When tetragonal barium cobalt oxide Ba3CoO5 (I4/mcm, no. 140) is calculated with r2SCAN+U, the valence-band hole effective mass within the ab plane is 1.0 m₀.
When Ac2PH2I (P-3m1) is calculated with DFT (r2SCAN), the ⟨V_Bader⟩(Ac) is 25.0 Å³, the ⟨V_Bader⟩(P) is 31.7 Å³, the ⟨V_Bader⟩(H) is 10.3 Å³ and the ⟨V_Bader⟩(I) is 42.4 Å³.
We ran r2SCAN+rVV10 on K-form P4N4Cl8 and found that its average P Bader charge is 3.37 e, its average N Bader charge is -2.14 e and its average Cl Bader charge is -0.61 e.
We ran DFT (r2SCAN) on orthorhombic sodium tantalum oxide NaTa3O8 (Ibam, no. 72) and found that its electron DOS mass mde is 1.4 m₀, its effective density of states at the conduction band edge at 300 K is 4.2e+19 cm^-3, its spacing of the two lowest CBs is 0.85 eV, its effective mass of holes is 1.4 m₀, its hole density-of-states effective mass is 2.5 m₀ and its effective DOS Nv (T = 300 K) is 1e+20 cm^-3.
When monoclinic sodium copper chromium chloride NaCuCrCl6 (C2, no. 5) is calculated with r2SCAN+U, the enthalpy of formation is -1.31 eV/atom.
When tetragonal La2MgPt3Sn4 intermetallic (P-4m2, no. 115) is calculated with DFT (r2SCAN), the average La Bader charge is 1.60 e, the average Mg Bader charge is 1.53 e, the average Pt Bader charge is -1.52 e and the average Sn Bader charge is -0.04 e.
We ran DFT (r2SCAN) on tetragonal zirconium tin antimonide Zr2SnSb2 (P4/mbm, no. 127) and found that its zirconium 4d density of states at the Fermi energy per eV per zirconium atom is 0.66, its tin 5s density of states at the Fermi energy per eV per tin atom is 0.010, its tin 5p density of states at the Fermi energy per eV per tin atom is 0.55, its antimony 5s density of states at the Fermi energy per eV per antimony atom is 0.047 and its antimony 5p density of states at the Fermi energy per eV per antimony atom is 0.20.
When rhombohedral TaRb3PoSe3 (R3m, no. 160) is calculated with r2SCAN+rVV10, the energy above the convex hull is 37 meV/atom, the cohesion energy is 3.83 eV/atom, the mass density is 4.91 g/cm3 and the formation energy with SOC is -1.135 eV/atom.